Computed values

compound, system, theory, remark, net atomic charge on the attacked P (Bader) [e], leaving O Bader charge [e]
phosphosilicate glass (PSG) with P:Si = 1:8 (Si32P4O74 model), "reaction P-O + NH3 → P-NH2 + H-O of one molecule with one P-O bond, at one 1.56 Å bond picked as typical, with the attacked P bonded to 4 O, and the leaving O to 1 P and 1 Si at an angle of 143° to the bond, before the molecule comes", r²SCAN+rVV10, the glass is a bond-switching model, 3.77, -1.60